## Mn₈Pt in I4/mmm
HSE06 hybrid DFT results
computed E_gap: 0.00 eV

## CoRu₃WSi₅ in P4mm
HSE06 hybrid DFT results
computed E_gap: 0.00 eV

## BaScGeF in P4/nmm, on the lattice of BaAlGeF
SG4 results
computed E_gap: 0.00 eV

## Ba2IrPtSe6 in Fm-3m, at 6 GPa
r2SCAN meta-GGA results
computed E_gap: 0.00 eV